First-principles data

amorphous MgAl2O4, one H2O molecule, at one cell's lowest site, centred 1.96 Å from the nearest atom of the undisturbed glass, closest contact H to O 1.49 Å
functional: r²SCAN+rVV10
remark: not checked against measurements; a learned potential made the glass; for the intact gas, which may also react with the glass
dissolution energy (referenced to the free gas, negative if favorable): -0.52 eV
E_sol(with ZPE) − E_sol(without ZPE): 0.13 eV

Al₂Sc (Fd3̄m), freestanding 2.84 nm thick membrane with (111) surface orientation, made, slab of 25 atomic layers cleaved to leave Al 1.64 Å above the underlying Sc plane on each face
functional: PBEsol on rescaled r²SCAN geometries
remark: this method missed its lab check on elements' work functions
work function: 4.37 eV

monoclinic hafnium dioxide (P2₁/c), Sn–Sn defect pair (Sn_Hf–Sn_Hf), charge -1, spin 1/2, about C1 symmetry, nucleus: Hf with 7 O at 2.06 to 2.24 Å, 4.0 Å from the atom with the most spin
functional: r²SCAN on HSE06 geometries
remark: this charge is never the stable one
spin density integrated over the atom's Voronoi cell: 0.009 electrons

gaseous P(NHMe)3, name: tris(methylamino)phosphine
functional: binary-encounter-Bethe (BEB) theory on G0W0 levels//ωB97X-D3(BJ)
remark: not checked against measurements
ionization rate constant Kiz for Maxwellian electrons at Te = 2 eV: 8.6e-16 m³/s
ionization rate constant Kiz for Maxwellian electrons at Te = 3 eV: 5.6e-15 m³/s
ionization rate constant Kiz for Maxwellian electrons at Te = 5 eV: 3.2e-14 m³/s
ionization rate constant Kiz for Maxwellian electrons at Te = 10 eV: 1.5e-13 m³/s

the reaction Ru(CH2CHCHCH2)(PhEt)* → Ru(PhEt)* + CH2CHCHCH2* on Ru(0001) precovered with 7.5 H per nm², 1.59 nm² cell, PhEt: ethylbenzene
functional: harmonic transition-state theory on rev-vdW-DF2
remark: this method missed its lab check on clean surfaces' barriers; a bond is so stretched that an adsorbate may be little more than its pieces; the barrier may be far too high, as the path may not begin at the reactant's lowest pose; DFT didn't follow the whole path; may be too fast, as any rise to the separated fragments isn't counted
log10 kf(200 °C) in s⁻¹: 0.7
log10 kf(300 °C) in s⁻¹: 2.7
log10 kf(400 °C) in s⁻¹: 4.1

surface reaction N₂H₄* → NH₂NH* + H* over Rh(111) at a Me-amd coverage of 2.5 per nm², 1.57 nm² cell, Me-amd: N,N'-dimethylacetamidinate
functional: optB88-vdW//rev-vdW-DF2
remark: the same calculation in rev-vdW-DF2 missed its lab check on clean surfaces' barriers
forward activation barrier from the adsorbed reactant: 0.86 eV
activation energy of the reverse reaction from the separately adsorbed products: 1.13 eV

hydrogenated amorphous carbon (a-C:H, 36 at.% H, C₉₆H₅₄ cell), reaction C=C + NH3 → C(NH2)-CH of one molecule with one C=C bond, at one 1.35 Å bond picked as typical, with the attacked C bonded to 3 C, and the double bond's other C to 1 H and 2 C at angles of 120° and 124° to the bond, in the product
functional: r²SCAN+rVV10
remark: the glass is a bond-switching model
distance from the attacked C to the double bond's other C: 1.53 Å
internuclear distance r between the attacked carbon and the nitrogen of the attacking molecule: 1.47 angstrom
distance between the N of the molecule and the transferred H: 2.43 angstrom
distance from the double bond's other C to the transferred H: 1.10 Å

Ti-substituted Pca2₁ HfO₂, 12.5% of cation sites, ε = -2% (biaxial), (001) film, Hf₂₈Ti₄O₆₄ SQS supercell, uniform P reversal along the tetragonal-mediated path
functional: r²SCAN+rVV10
remark: the tetragonal structure is distorted
mean displacement of the anion sublattice relative to the cation sublattice: 0.611 angstrom
path-averaged Z* per anion: -2.03 e

non-crystalline In–Ga–Zn oxide with [In]:[Ga]:[Zn] = 1:4:1, O atom (bonded to 1 In, 1 Ga and 1 Zn; 2.57 Å from the defect) at an O vacancy holding two H (charge 0; as two H on metals; the missing O was bonded to 1 In, 1 Ga and 1 Zn; nearest metals Ga at 1.7 Å, Zn at 2.1 Å, In at 2.3 Å, Ga at 3.3 Å and Ga at 3.7 Å)
functional: HSE06 on r²SCAN geometries
remark: such values missed their lab check; a learned potential made the glass; the sign means little, as η is near 1
electric quadrupole coupling constant C_Q of the O-17 nucleus: -4.45 MHz

gaseous AlH2Cl, name: chlorodihydridoaluminium
functional: binary-encounter-Bethe (BEB) theory on G0W0 levels//ωB97X-D3(BJ)
remark: not checked against measurements
ionization rate constant Kiz for Maxwellian electrons at Te = 2 eV: 1.4e-16 m³/s
ionization rate constant Kiz for Maxwellian electrons at Te = 3 eV: 1.4e-15 m³/s
ionization rate constant Kiz for Maxwellian electrons at Te = 5 eV: 1e-14 m³/s
ionization rate constant Kiz for Maxwellian electrons at Te = 10 eV: 5.5e-14 m³/s

NbC (niobium(IV) carbide) (Fm3̄m), vacancy-assisted vanadium migration, substitutional on the Nb site, paired with V_Nb
functional: PBEsol on r²SCAN geometries
remark: not checked against measurements; the ideal crystal is unstable in this method; activation energies built on it missed their lab check
activation energy for migration in three dimensions: 4.81 eV
highest saddle-point energy for solute jumps, relative to the most stable solute–vacancy pair: 3.95 eV

hydroxylated α-cristobalite SiO₂(101) (single silanols, 4.9 OH/nm²), reaction O-Pd(acac)* + N2H4 → O-Pd(NHNH2)* + Hacac (co-reactant's ligand exchange; following O-H* + Pd(acac)2 → O-Pd(acac)* + Hacac; the grafted Pd is bonded to one O and one OH of the surface), calculated in a cell of 1.63 square nanometers
functional: HSE06-D3(BJ)//r²SCAN+rVV10
remark: not checked against measurements; includes a rearrangement of the surface
initial-state adsorption energy ΔE_ads (negative if energetically favourable): -1.72 eV

reaction Al(N(CH₃)₂)3* → Al(N(CH₃)₂)2* + N(CH₃)₂* on Al/Sc-terminated Al₃Sc(111) precovered with 5.4 I per nm², 2.03 nm² of surface per periodic cell
functional: RPBE//rev-vdW-DF2
remark: it binds differently on the clean surface
ΔΔE_TS (covered − clean, each vs. gas phase): 1.70 eV

fluorinated anatase TiO₂(101) at 10.3 F/nm², reaction Ti(NMe2)* + 3 F* → Ti vacancy + TiF3(NMe2)(g) at a top Ti atom (originally bonded to 4 O and 2 F), simulation cell with a 1.16 nm² cross-section parallel to the surface
functional: r²SCAN+rVV10
remark: not checked against measurements
E_des(etch product): 4.05 eV

RuAl(110) with 1.0 F per nm² on its terrace, etch step *RuF2 + *F → RuF3(g) (the Ru is an adatom, and takes F from the terrace), simulation cell with a 1.00 nm² cross-section parallel to the surface
functional: RPBE//r²SCAN+rVV10
remark: not checked against measurements; its electronic state is in doubt; r2SCAN+rVV10's magnetism here may be an artefact
reaction energy to the adsorbed products, before desorption: 0.77 eV
energy change to the adsorbed product in its lowest-energy binding mode found: -0.06 eV

hexagonal gallium mononitride, Nb at the Ga position, charge +1, spin 1/2, about C1 symmetry, nucleus: Ga with 4 N at 1.93 to 1.96 Å, 3.28 Å from the atom with the most spin, the lower in isotropic coupling's size of 2 such
functional: PBEsol on HSE06 geometries
remark: the isotropic part lacks core polarization
Fermi contact term for ⁶⁹Ga: 106 MHz
dipolar hyperfine coupling T(⁶⁹Ga) (A∥ = A_iso + 2T): 3.92 MHz

gaseous Co(MeCp)(C4H6)⁻, doublet, rearranged, anion of: (butadiene)(methylcyclopentadienyl)cobalt
functional: ωB97X-D3(BJ)
remark: a ground state's spin is unsure
Co partial atomic charge (Hirshfeld): 0.04 e
spin population (Hirshfeld) of the cobalt atom: 1.18

C (Fd-3m), B on C's site next to S on C's site, charge -1, atom: B with 3 C at 1.55 to 1.57 Å and 1 S at 1.75 Å, part of the defect
functional: HSE06 ΔSCF on r²SCAN geometries
remark: such values missed their lab check, which had only other elements; one k-point can split like atoms by about 0.3 eV
B 1s XPS chemical shift vs. B on the C site (q = -1): 0.76 eV

cleavage of the Sc-O bond in Sc(OH)₂(H₂O)-OSi(OH)₃ (a model cluster for Sc silicate) by aqueous H₃PO₄, extra explicit waters: 3, etchant: 1 M, path: new group binds to the metal first
functional: ωB97M-V/C-PCM//B3LYP-D4
remark: this method missed its lab check; the change with temperature is unreliable; the metal has fewer neighbors than in many solids, so may react far more easily than its film; the metal may hold too few waters; ωB97M-V's barriers on metals are below measured ones; forms with a further bridge, which can be much lower, were left out
log10 k (Eyring, per bond, k in s⁻¹, 80 °C, 1 M etchant): 4.8
log10 k (Eyring, per bond, k in s⁻¹, 160 °C, 1 M etchant): 6.2

polar orthorhombic (Pca21) HfO2 with Si on 3.12% of the cation sites and Ce on 3.12% of the cation sites, stress-free, one quasi-random Hf30SiCeO64 cell, single domain, axis 1 the long one and 3 along the polarization as counted from fluorite
functional: r2SCAN
remark: not checked against measurements
effective thin-film piezoelectric constant d33,f, clamped in plane, along c: -3.68 pm/V

O on C's site with added H near the interface of nitrided SiO2 on the polar faces of 4H-SiC, nitrided SiO₂/4H-SiC interface 1 (Si face, (0001)), 3.3 Å into the 4H-SiC
functional: HISS
remark: one site in one model; the same calculation in HSE06 missed its lab check
(+3/+1) charge transition level above the VBM of 4H-SiC: 0.42 eV
(+1/0) charge transition level above the VBM of 4H-SiC: 3.33 eV
(0/-1) charge transition level above the VBM of 4H-SiC: 3.52 eV

amorphous Ga₂O₃ network, reaction Ga-O + NH3 → Ga-NH2 + H-O of one molecule with one Ga-O bond, attack at the Ga of one GaO6 unit, 2.01 Å bond taken as typical, leaving O shared by 3 Ga at 112° and 136° to this bond
functional: PBE0-D3(BJ) on r²SCAN+rVV10 geometries
remark: a learned potential made the glass
calculated Γ-point band gap of the cell before the molecule is introduced: 4.58 eV
calculated Eg(Γ) of the cell in the reactant complex: 4.51 eV
calculated supercell band gap at Γ in the product state: 4.28 eV

rhombohedral perovskite lanthanum aluminum oxide, Sr at the La position
functional: r²SCAN with HSE06 band edges + a polaron self-interaction correction
remark: r2SCAN misplaces the host's 4f levels; may be too deep; the host's gap may be too narrow; this method missed its lab check
acceptor level (1-/0) above Ev: 0.62 eV
acceptor level (1-/0) below Ec: 4.69 eV

SiO₂ on InGaZnO₄ (both amorphous), Si atom (bonded to 3 O at 1.56 to 1.59 Å; 4.1 Å from the defect's centre; 0.6 Å into the amorphous SiO2 from the interface) at an O vacancy with added S (charge +6; 2.8 Å into the amorphous InGaZnO4 from the interface) in a stack
functional: HSE06 ΔSCF
remark: atoms' shifts narrowly missed their lab check; one small model of the interface; includes a wider rearrangement of the stack; an unsure alignment; atoms move off their sites; the passivant doesn't stay bonded at the defect; the frozen core made Si's shifts 12% too large in test molecules
Si 2p binding energy shift relative to the average inside the defect-free amorphous SiO₂: 1.41 eV